DFT results

gas-phase dissociative ionization e⁻ + ScEtCl2 → ScEtCl⁺ (rearranged) + Cl + 2 e⁻
functional: r²SCAN-D4//ωB97X-D3(BJ)
remark: not checked against measurements
thermochemical onset at 0 K: 11.48 eV

gas-phase ion-pair formation e⁻ + MoCl4(OtBu) → MoCl3(OtBu)⁺ + Cl⁻ + e⁻
functional: ωB97M-V//ωB97X-D3(BJ)
remark: not checked against measurements
thermochemical onset at 0 K: 6.60 eV

dissociative electron attachment to gas-phase CHF$_2$CF$_2$CH$_2$F yielding H⁻ and CHF$_2$CF$_2$CHF, parent molecule: 1,1,2,2,3-pentafluoropropane
functional: r²SCAN-D4//ωB97X-D3(BJ)
remark: not checked against measurements
thermochemical onset at 0 K: 3.36 eV

gas-phase dissociative ionization e⁻ + TeMe(NCO) → TeMe⁺ + NCO + 2 e⁻
functional: r²SCAN-D4//ωB97X-D3(BJ)
remark: not checked against measurements
thermochemical onset at 0 K: 10.77 eV